{"compound": "4H-SiC(0001) that is otherwise covered with H", "system": "reaction H(g) + SiH3* → SiH2* + H2(g) (abstraction by a radical) at a surface Si atom, H adsorbed on a neighbouring Si atom, 0.98 nm² slab cell", "method": "r²SCAN+rVV10", "ΔZPE_ads before reaction [eV]": 0.00, "zero-point vibrational energy (ZPVE) correction to the reaction energy between separated reactants and separated products [eV]": 0.01}
{"compound": "hydroxylated ZrO₂(1̄11) of the monoclinic phase, with 4.5 bridging OH groups per nm²", "system": "reaction O-AlMe(OiPr)* + H2O → O-Al(OH)(OiPr)* + CH4 (co-reactant's ligand exchange; following O-H* + AlMe2(OiPr) → O-AlMe(OiPr)* + CH4; the grafted Al is bonded to two O of the surface), A_cell = 1.33 nm²", "method": "r²SCAN+rVV10", "remark": "includes a rearrangement of the surface", "ZPE correction to E_ads (before reaction) [eV]": 0.10}
{"compound": "Si(001)-(2×1):H surface, apart from the reacting sites", "system": "reaction GeH3C4H9(g) → GeH2C4H9* + H* (dissociative adsorption) at neighbouring atoms of two dimers in one row (bare Si and bare Si), in-plane supercell area 2.36 nm²", "method": "r²SCAN+rVV10", "ΔZPE_ads before reaction [eV]": 0.00, "difference in zero-point energy between the product and the separated reactants (product minus reactants) [eV]": 0.02}
{"compound": "bare TiN(100)", "system": "reaction AlMe2(OiPr) → AlMe(OiPr)* + Me* (dissociative adsorption), 1.16 nm² cell", "method": "r²SCAN+rVV10", "ΔZPE_ads before reaction [eV]": 0.04}
{"compound": "amorphous InGaZnO₄ with 6.9 × 10¹⁴ OH groups/cm²", "system": "reaction O-ZnCl* + H2O → O-Zn(OH)* + HCl (co-reactant's ligand exchange; following O-H* + ZnCl2 → O-ZnCl* + HCl; the grafted Zn is bonded to one O and one OH of the surface), A_cell = 1.16 nm²", "method": "r²SCAN+rVV10", "remark": "one patch of a glass that a learned potential made", "ZPE correction to E_ads (before reaction) [eV]": 0.11, "change in zero-point energy from isolated reactants to isolated products [eV]": -0.04}
{"compound": "hydroxylated rutile SnO2(110), with 4.7 terminal OH and 4.7 bridging OH per nm²", "system": "reaction O-H* + Ti(NMe2)4 → O-Ti(NMe2)3* + HNMe2 (first ligand exchange), 1.29 nm² cell", "method": "r²SCAN+rVV10", "remark": "charge probably enters the slab's conduction band, so it's sensitive to the k-mesh and method; sensitive to the slab's thickness", "ΔZPE_ads before reaction [eV]": 0.02}
{"compound": "wurtzite-phase ZnO(0001) ALD starting surface with 5.6 bridging hydroxyls (OH) per nm²", "system": "reaction OH* + phenol → OPh* + H2O (surface group's replacement), in-plane supercell area 1.08 nm²", "method": "r²SCAN+rVV10", "remark": "the polar slab has an unscreened field", "ΔZPE_ads before reaction [eV]": 0.01}
{"compound": "otherwise H-covered Ge(110)", "system": "reaction Si2Cl6(g) → SiCl3* + SiCl3* (dissociative adsorption) at two bonded surface atoms (bare Ge and bare Ge), 1.36 nm² cell", "method": "r²SCAN+rVV10", "ΔZPE_ads before reaction [eV]": 0.01, "difference in zero-point energy between the product and the separated reactants (product minus reactants) [eV]": 0.04}
{"compound": "monoclinic HfO₂(1̄11) hydroxylated to 2.3 terminal OH/nm² and 2.3 bridging OH/nm²", "system": "reaction O-H* + SiH2(NHtBu)2 → O-SiH2(NHtBu)* + tBuNH2 (first ligand exchange), A_cell = 1.31 nm²", "method": "r²SCAN+rVV10", "remark": "a more strongly bound state lies off this path; the gas binds more strongly elsewhere, from where a barrier would be higher", "ZPE correction to E_ads (before reaction) [eV]": 0.03}
{"compound": "α-AlF3(01-12) at its fivefold site", "system": "ligand transfer F* + BCl3 → Cl* + BFCl2, which hands Cl to a top Al atom (originally bonded to 5 F; already with 1 Cl in place of as many F), 1.92 nm² cell", "method": "r²SCAN+rVV10", "remark": "other bonds change too", "zero-point energy correction to the pre-reaction adsorption energy [eV]": 0.02}
{"compound": "In₂O₃(111) (bixbyite, hydroxylated, 3.4 bridging OH per nm²)", "system": "reaction O-H* + ZrCl4 → O-ZrCl3* + HCl (first ligand exchange), A_cell = 1.78 nm²", "method": "r²SCAN+rVV10", "remark": "includes a rearrangement of the surface", "ZPE correction to E_ads (before reaction) [eV]": 0.02}
{"compound": "bare Ir(111)", "system": "reaction Ru(EtCp)2 → C14H17Ru* + H* (dissociative adsorption), 1.02 nm² cell", "method": "r²SCAN+rVV10", "ΔZPE_ads before reaction [eV]": -0.01}
{"compound": "diamond(100)-(2×1), with one H on each dimer atom", "system": "etch step (*C)2(*CH)CH + H2O(g) → (*C)2CH(OH) + *CH2 (H2O breaking the C-C dimer bond), 1.01 nm² cell", "method": "r²SCAN+rVV10", "ZPE correction to E_ads (before reaction) [eV]": 0.02, "ΔE_ZPE for forming the product from the separated reactants [eV]": 0.21}
{"compound": "hydroxylated α-Al2O3(1-102), with 4.1 terminal OH and 4.1 bridging OH per nm²", "system": "reaction O-H* + TiCl4 → O-TiCl3* + HCl (first ligand exchange), 1.22 nm² cell", "method": "r²SCAN+rVV10", "ZPE correction to E_ads (before reaction) [eV]": 0.06}
{"compound": "clean GaAs(001)-β2(2×4)", "system": "reaction Zn(C2H5)2(g) → ZnC2H5* + C2H5* (dissociative adsorption; ZnC2H5 goes to the As atom and C2H5 to the Ga atom) at a threefold atom at the trench's edge and the dimer atom that it bears (bare Ga and bare As), in-plane supercell area 2.55 nm²", "method": "r²SCAN+rVV10", "ΔZPE_ads before reaction [eV]": -0.02, "difference in zero-point energy between the product and the separated reactants (product minus reactants) [eV]": 0.03}
{"compound": "SiO₂(101) surface (α-cristobalite) bearing 4.9 OH/nm² as single silanols", "system": "reaction O-Cu(acac)* + H2O → O-Cu(OH)* + Hacac (co-reactant's ligand exchange; following O-H* + Cu(acac)2 → O-Cu(acac)* + Hacac; the grafted Cu is bonded to one O of the surface), in-plane supercell area 1.63 nm²", "method": "r²SCAN+rVV10", "ΔZPE_ads before reaction [eV]": 0.13, "zero-point vibrational energy (ZPVE) correction to the reaction energy between separated reactants and separated products [eV]": 0.08}
{"compound": "(2×1) Si₀.₅Ge₀.₅(100) with one hydrogen atom chemisorbed on each atom of the surface dimers", "system": "etch step (*GeH)(*Si)2SiH + HCl(g) → (*Si)2SiHCl + *GeH2 (HCl breaking the Si-Ge dimer bond), reacting Si initially bonded to H (1.49 Å), Si (2.35 Å), Si (2.36 Å) and Ge (2.46 Å), breaking the 2.46 Å bond, cell area 1.22 nm²", "method": "r²SCAN+rVV10", "remark": "one random arrangement of the alloy", "ZPE correction to E_ads (before reaction) [eV]": 0.03, "ΔE_ZPE for forming the product from the separated reactants [eV]": 0.06}
{"compound": "CoCl₂(101̄4) plus one CoCl₂ unit", "system": "ligand transfer Cl* + HCOOH → HCOO* + HCl, which hands HCOO to the added Co atom (originally bonded to 4 Cl), 1.49 nm² slab cell", "method": "r²SCAN+rVV10", "zero-point energy correction to the pre-reaction adsorption energy [eV]": 0.06, "zero-point vibrational energy correction to the overall reaction energy, separated reactants to separated products [eV]": -0.10}
{"compound": "NH₂/H-terminated GaN(101̄0) (one NH₂ per surface Ga, one H per surface N)", "system": "etch step *Ga + *NH2 + HF(g) → *Ga-F + NH3(g) (HF turning NH2 into NH3; once the site has reacted with 1 HF), A_cell = 0.99 nm²", "method": "r²SCAN+rVV10", "ZPE correction to E_ads (before reaction) [eV]": 0.07, "zero-point contribution to ΔE_rxn from separated reactants to separated products [eV]": -0.02}